crystal  system  theory  average length of the N–Hf bonds anchoring the molecules to the surface [Å]  mean fragment charge (Bader) for the largest adsorbed piece of a molecule [e]  change in cell dipole moment relative to the uninhibited surface, positive with the positive end outward [e Å]
hydroxyl-covered (-111) face of monoclinic-phase HfO2 with 2.3 singly coordinated and 2.3 bridging OH species per nm²  inhibitor layer of aniline (bound by aniline + OH* → C6H6N* + H2O), surface cell area 1.31 nm², 0.8 molecules nm⁻²  r2SCAN+rVV10  2.14  -0.61  0.15